First-principles data

PBEsol run on Cs2FI (space group P4/mbm, tetragonal) (remark: without LO-TO splitting) finished: top optical phonon = 198 cm-1
PBE run on Co4GeSi3 (space group R3) finished: lattice constant a = 6.336 Å, lattice constant c = 7.819 Å